| formula | symmetry | system | functional | remark | result |
|---|---|---|---|---|---|
| B-Ta2O5 | C2/c | interstitial Na, in the growth that favours it most, with chemical potentials relative to the elements of -1.78 eV for Na | r²SCAN with HSE06 band edges | a lower state may be missing; not checked against measurements | formation energy with Fermi level at valence band top (charge +1) -2.56 eV; formation energy with Fermi level at valence band top (charge 0) 1.97 eV; formation energy with Fermi level in mid gap -0.19 eV |
| ceria (CeO2) | - | C_Ce defect, in the growth that favours it most, with chemical potentials relative to the elements of -1.97 eV for C and -8.97 eV for Ce | r²SCAN with HSE06 band edges | not checked against measurements | formation energy with Fermi level at valence band top (charge +4) -1.35 eV; formation energy with Fermi level at valence band top (charge +3) 0.42 eV; formation energy with Fermi level at valence band top (charge +2) 0.92 eV; formation energy with Fermi level at valence band top (charge +1) 2.00 eV; formation energy with Fermi level at valence band top (charge 0) 2.85 eV; formation energy with Fermi level at valence band top (charge -2) 10.91 eV |
| corundum-type Ga2O3 | - | Ge_Ga defect, in the growth that favours it most, with chemical potentials relative to the elements of 0 eV for Ge and -0.97 eV for Ga | r²SCAN with HSE06 band edges + a hydrogenic model with r²SCAN's band mass | not checked against measurements | formation energy with Fermi level at valence band top (charge 0) 1.57 eV |
| GaInO4Zn | R3m, #160 | Be_Ga defect, in the growth that favours it most, with chemical potentials relative to the elements of -4.85 eV for Be and -3.76 eV for Ga | r²SCAN with HSE06 band edges | not checked against measurements | formation energy with Fermi level at valence band top (charge +1) 1.73 eV; formation energy with Fermi level at valence band top (charge -1) 3.44 eV; formation energy with Fermi level in mid gap 1.93 eV |
| monoclinic O2Zr | - | W_i defect, in the growth that favours it most, with chemical potentials relative to the elements of 0 eV for W | r²SCAN with HSE06 band edges | a lower state may be missing; an unsure finite-size correction; not checked against measurements | formation energy with Fermi level at valence band top (charge +6) -9.79 eV; formation energy with Fermi level at valence band top (charge +5) -8.62 eV; formation energy with Fermi level at valence band top (charge +4) -6.68 eV |
| wurtzite AlN | P63mc | interstitial Pt, with the pure elements as reservoirs | HSE06 | a lower state may be missing; not converged with the cell's size; a hybrid suits this metal reservoir poorly; not checked against measurements | formation energy with Fermi level at valence band top (charge -2) 17.75 eV |
| HfZrO4 | Cmmm | interstitial Cr, in the growth that favours it most, with chemical potentials relative to the elements of 0 eV for Cr | r²SCAN with HSE06 band edges | a lower state may be missing; not checked against measurements | formation energy with Fermi level at valence band top (charge +3) -8.67 eV; formation energy with Fermi level at valence band top (charge +2) -5.17 eV; formation energy with Fermi level at valence band top (charge +1) -0.85 eV; formation energy with Fermi level at valence band top (charge 0) 3.73 eV; formation energy with Fermi level in mid gap -0.72 eV |
| tetragonal O3PbTi | - | S_O defect, on the 1b site with 1 Ti neighbours at a mean 1.76 Å, in the growth that favours it most, with chemical potentials relative to the elements of -0.68 eV for S and -2.04 eV for O | r²SCAN with HSE06 band edges | an unsure finite-size correction; not checked against measurements | formation energy with Fermi level at valence band top (charge +6) -1.03 eV |
| AlAs | - | Ti_i defect, in the growth that favours it most, with chemical potentials relative to the elements of -1.11 eV for Ti | r²SCAN with HSE06 band edges | a lower state may be missing; not checked against measurements | formation energy with Fermi level at valence band top (charge +2) 0.64 eV; formation energy with Fermi level at valence band top (charge +1) 1.28 eV; formation energy with Fermi level in mid gap 2.33 eV |
| cubic O3Y2 | - | Cu_Y defect, on the 8a site with 6 O neighbours at a mean 2.28 Å, in the growth that favours it most, with chemical potentials relative to the elements of -0.48 eV for Cu and -8.04 eV for Y | r²SCAN with HSE06 band edges | not checked against measurements | formation energy with Fermi level at valence band top (charge +2) 0.70 eV; formation energy with Fermi level at valence band top (charge +1) 1.25 eV; formation energy with Fermi level at valence band top (charge 0) 2.16 eV; formation energy with Fermi level at valence band top (charge -1) 4.33 eV; formation energy with Fermi level at valence band top (charge -2) 7.67 eV; formation energy with Fermi level at valence band top (charge -3) 13.77 eV |
| wurtzite CdSe | P63mc | B on Cd's site, in the growth that favours it most, with chemical potentials relative to the elements of -0.15 eV for B and -1.13 eV for Cd | r²SCAN+rVV10 with HSE06 band edges + a hydrogenic model with r²SCAN's band mass | not checked against measurements | formation energy with Fermi level at valence band top (charge 0) 1.93 eV |
| rhombohedral BaO3Ti | - | Hf_Ti defect, in the growth that favours it most, with chemical potentials relative to the elements of -1.49 eV for Hf and -0.29 eV for Ti | r²SCAN with HSE06 band edges | not checked against measurements | formation energy with Fermi level at valence band top (charge 0) 0.12 eV; formation energy with Fermi level in mid gap 0.12 eV |
| diamond-cubic Ge | Fd-3m | interstitial O, in the growth that favours it most, with chemical potentials relative to the elements of -2.73 eV for O | r²SCAN with HSE06 band edges | an unsure finite-size correction; a lower state may be missing; not checked against measurements | formation energy with Fermi level at valence band top (charge 0) 1.44 eV; formation energy with Fermi level in mid gap 1.44 eV |
| alpha-N4Si3 | - | Ag_Si defect, on the 6c site with 4 N neighbours at a mean 1.74 Å, in the growth that favours it most, with chemical potentials relative to the elements of 0 eV for Ag and -1.6 eV for Si | r²SCAN with HSE06 band edges | not converged with the cell's size; not checked against measurements | formation energy with Fermi level at valence band top (charge +1) 7.94 eV; formation energy with Fermi level at valence band top (charge 0) 8.67 eV; formation energy with Fermi level at valence band top (charge -1) 10.33 eV; formation energy with Fermi level at valence band top (charge -2) 12.81 eV; formation energy with Fermi level in mid gap 6.68 eV |
| rhombohedral MoS2 | - | B_S defect, on the 3a site with 3 Mo neighbours at a mean 2.40 Å, in the growth that favours it most, with chemical potentials relative to the elements of -0.2 eV for B and -1 eV for S | r²SCAN+rVV10 with HSE06 band edges | not checked against measurements | formation energy with Fermi level at valence band top (charge -1) 3.41 eV; formation energy with Fermi level in mid gap 2.69 eV |
| SeZn | - | Sb_Zn defect, in the growth that favours it most, with chemical potentials relative to the elements of 0 eV for Sb and -1.23 eV for Zn | r²SCAN with HSE06 band edges | the defect may not keep this charge in a larger cell; not checked against measurements | formation energy with Fermi level at valence band top (charge -2) 7.36 eV |
| AsIn4P3 | P-43m, #215 | Se_P defect, an ordered alloy, in the growth that favours it most, with chemical potentials relative to the elements of -1.31 eV for Se and -0.7 eV for P | r²SCAN+rVV10 with HSE06 band edges + a hydrogenic model with r²SCAN's band mass | not checked against measurements | formation energy with Fermi level at valence band top (charge 0) 0.41 eV |
| AlAs4In3 | P-43m, #215 | N_As defect, an ordered alloy, in the growth that favours it most, with chemical potentials relative to the elements of -2.13 eV for N and 0 eV for As | r²SCAN+rVV10 with HSE06 band edges | not checked against measurements | formation energy with Fermi level at valence band top (charge 0) 3.19 eV; formation energy with Fermi level in mid gap 3.19 eV |
| 4H-CSi | - | I_C defect, on the 2b site with 4 Si neighbours at a mean 1.88 Å, in the growth that favours it most, with chemical potentials relative to the elements of -1.06 eV for I and -0.59 eV for C | r²SCAN with HSE06 band edges | not converged with the cell's size; an unsure finite-size correction; not checked against measurements | formation energy with Fermi level at valence band top (charge +3) 5.00 eV |
| ferroelectric LiTaO3 | R3c | P on O's site, in the growth that favours it most, with chemical potentials relative to the elements of -0.2 eV for P and -3.63 eV for O | r²SCAN with HSE06 band edges | an unsure finite-size correction; not checked against measurements | formation energy with Fermi level at valence band top (charge +7) -19.16 eV |
| alpha-Al2O3 | R-3c, #167 | Cl_i defect, in the growth that favours it most, with chemical potentials relative to the elements of -1.2 eV for Cl | r²SCAN with HSE06 band edges | a lower state may be missing; not checked against measurements | formation energy with Fermi level at valence band top (charge +2) 5.93 eV; formation energy with Fermi level at valence band top (charge 0) 11.35 eV |
| rhombohedral bismuth(III) telluride | R-3m | Bi-site Al, in the growth that favours it most, with chemical potentials relative to the elements of -1.21 eV for Al and -0.57 eV for Bi | r²SCAN+rVV10 with HSE06 band edges | not checked against measurements | formation energy with Fermi level at valence band top (charge 0) 0.48 eV; formation energy with Fermi level in mid gap 0.48 eV |
| Al7InN8 | Cm, #8 | Fe_i defect, an ordered alloy, with chemical potentials relative to the elements of -0.05 eV for Fe | r²SCAN with HSE06 band edges | a lower state may be missing; not checked against measurements | formation energy with Fermi level at valence band top (charge +2) 0.34 eV; formation energy with Fermi level at valence band top (charge +1) 2.77 eV; formation energy with Fermi level at valence band top (charge 0) 6.21 eV; formation energy with Fermi level at valence band top (charge -1) 11.00 eV; formation energy with Fermi level at valence band top (charge -2) 16.15 eV; formation energy with Fermi level in mid gap 4.87 eV |
| Al7BN8 | Cm, #8 | C_N defect, an ordered alloy, on the 2a site with 1 B + 3 Al neighbours at a mean 1.83 Å, in the growth that favours it most, with chemical potentials relative to the elements of 0 eV for C and -2.59 eV for N | r²SCAN with HSE06 band edges | the host itself is unstable; the chemical potentials are unsure; not checked against measurements | formation energy with Fermi level at valence band top (charge +2) -0.52 eV; formation energy with Fermi level at valence band top (charge +1) 0.73 eV; formation energy with Fermi level at valence band top (charge 0) 1.97 eV; formation energy with Fermi level at valence band top (charge -1) 3.77 eV; formation energy with Fermi level in mid gap 1.23 eV |